Formula & Space group & System & Functional & Remark & Result \\
\hline
Pb3SnO4 & Pm & sheet, 1 layer & rev-vdW-DF2 & doubtful & E_vac − E_CBM 2.84 eV \\
Nb & - & (001) film, approximately 10 Å thick, with Ti on the outermost Nb sites & PBE & - & work function Φ 3.34 eV \\
Li2CaSiO4 & I-42m & (100) face, t_film = 7.6 Å & LDA & - & E_vac − E_CBM 3.57 eV \\
Zn2SSe & R3m & S_{Se}^{×}, relative to the pure elements, supercell of 28 atoms & LDA & doubtful: it includes the strain energy of another functional's geometry & E_f -0.42 eV \\
Ni2Cu3 & Immm & (001) face, t_film = 12.7 Å & PBEsol & doubtful & spin polarization ratio near the Fermi energy -52.83 % \\
CoNiAl2 & P2_1 & (100) face, t_film = 13.7 Å & r2SCAN+rVV10 & doubtful: it includes the strain energy of another functional's geometry & surface formation energy 2.24 J/m^2 \\
TiNbC2 & R-3m & (10-10) face, t_film = 4.5 Å & r2SCAN+rVV10 & - & work function Φ 4.27 eV \\
GaAs & P-3m1 & V_{As}^{×}, in the arsenic-rich limit, using a cell of 36 atoms & rev-vdW-DF2 & doubtful: it includes the strain energy of another functional's geometry & E_f 0.25 eV \\
tetragonal LaOBiS2 & - & sheet, 2-layer-thick film & r2SCAN+D3(BJ) & - & E_vac − E_CBM 4.44 eV \\
GaSe & - & sheet & HSE06@PBE & - & calculated widest band gap in the vicinity of the Fermi level 2.812 eV; calculated energy gap between occupied and unoccupied states 2.812 eV \\
Au4O3S3 & C2 & - & LDA & - & calculated band-gap energy 0.24 eV \\
Ir2ZnB2 & I4/mmm & (101) face, t_film = 5.8 Å & PBE & - & surface formation energy 2.02 J/m^2 \\